Computed values

r2SCAN+rVV10 predicts that the Pt-Ir-Cu compound PtIr2Cu [P4/mmm] (remark: doubtful) has a density of states within about 0.2 eV of the Fermi level of 1.155 states/eV per atom and a mean Fermi velocity of 3.677 10⁵ m/s.